W-doped (11-21)[1-100] symmetric tilt GB in hcp Ru, substituting for Ru 3.2 Å from the boundary plane, one solute atom per 0.84 nm² / DFT (r2SCAN) (remark: this method missed its lab check) / segregation energy from a substitutional site in bulk Ru (negative if bound) -0.05 eV